Simulation summary

PBE+D3(BJ) run on tetragonal SiS2 (I-42d) finished: energy relative to the Ibam phase = -5.45 meV per atom